According to HSE06, Zr₂Au₄Zn₃ [C2/m, #12] has an average DOS within approximately ±0.2 eV of the Fermi level of 0.346 states/eV per atom.

According to r2SCAN, hafnium sesquioxide [C2/m, #12] (under uniaxial strain of -1.5% in the [010] direction) has an average DOS within approximately ±0.2 eV of the Fermi level of 0.293 states/eV per atom, a strain-induced change in total energy of 1.529 meV/atom and a uniaxial stress σ (positive in tension) of -2.813 GPa.

According to PBEsol, CrTa₄NbB₆ [P2/m, #10] has an enthalpy of formation of -0.53 eV atom⁻¹.

According to PBEsol, Pd2Au2In3Sn [Pmm2] (on the lattice of Ni2Au2In3Sn) has an average DOS within approximately ±0.2 eV of the Fermi level of 0.325 states/eV per atom.

According to HSE06, PdCuGa2 [P4/mmm] (remark: without LO-TO splitting) has a maximum zone-center phonon frequency (no LO-TO splitting) of 199 cm-1.

At the rev-vdW-DF2 level, IrGe [P2₁3, #198] shows a calculated energy band gap of 0.00 eV. As measured, IrGe (B13, MnP type, Pnma) has a band gap of 0 eV (a metal, no gap).

According to HSE06, Zn₂SnAs₃ [Cm, #8] (Cm configuration) has a calculated energy band gap of 0.00 eV.

At the PBEsol level, RuPt3Al4 [P4/mmm] shows a calculated energy band gap of 0.00 eV.